We ran HSE06 on rhombohedral Pb3SnMgTe5 in R3m (-3% uniaxial strain along [11-20], other dimensions held) and found that its calculated bandgap is 0.65 eV.
When SrCu2GeSb2 in P-3m1 is calculated with r2SCAN, the stiffness matrix element C33 is 63.04 GPa, the stiffness matrix element C44 is 12.85 GPa, the isotropic Poisson ratio (VRH) is 0.374, the isotropic aggregate V_P is 3.514 km/s, the S-wave velocity of the polycrystalline material is 1.576 km/s and the Debye characteristic temperature from elastic data is 187.0 K.
When monoclinic Ca2WTiO6 in C2/m is calculated with HISS, the DOS near E_F (about ±0.2 eV) is 0.292 states/eV per atom.
We ran OFR2 on triclinic Ta3NbRu2 in P1 (remark: doubtful: it includes the strain energy of another functional's geometry) and found that its relative energy vs. Amm2 ordering is -1.366 meV/atom.
When tetragonal Cs2CrClBr5 in I4mm (spins alternating (001) planes) is calculated with r2SCAN, the net magnetic moment μ is 0.00 μB/atom.
We ran HSE06 on cubic IrBiS in P213 (-3.6% uniaxial strain along [001]) and found that its calculated direct gap E_g,dir is 1.710 eV, its strain-induced change in total energy is 21.77 meV/atom and its axial stress under uniaxial loading (tensile positive) is -10.11 GPa.
When V2Mn in P-3m1 is calculated with PET-OMat-S (machine-learned potential), the stiffness matrix element C44 is 93.27 GPa, the isotropic Poisson ratio (VRH) is 0.353, the isotropic aggregate V_P is 6.545 km/s, the S-wave velocity of the polycrystalline material is 3.117 km/s and the Debye characteristic temperature from elastic data is 452.1 K.
When monoclinic Nb3V2Te4 in Cm is calculated with PBEsol, the ρ is 8.118 g/cc, the average nearest-neighbor distance is 2.707 angstrom, the a is 14.28 angstrom, the b is 3.572 angstrom, the c is 10.07 angstrom and the cell angle beta (conventional cell) is 134.8 °.
When orthorhombic Mg2Cd2ZnSe5 in Imm2 is calculated with PBEsol, the a is 4.193 angstrom, the b is 4.198 angstrom, the c is 29.72 angstrom, the ρ is 4.657 g/cc and the average nearest-neighbor distance is 2.549 angstrom.
When trigonal HfZrTiSe6 in P312 is calculated with optB88-vdW (remark: doubtful: the gap is so narrow that the bands may be crossed or inverted), the calculated bandgap is 0.13 eV.
We ran r2SCAN+rVV10 on LaNi in Cmcm and found that its DOS near E_F (about ±0.2 eV) is 0.805 states/eV per atom and its ⟨v_F⟩ is 4.109 10⁵ m/s.
When hexagonal Ag3Sn in P63/mmc is calculated with r2SCAN, the DOS near E_F (about ±0.2 eV) is 0.258 states/eV per atom and the total-energy difference E − E_Pmmn is 7.87 meV/atom.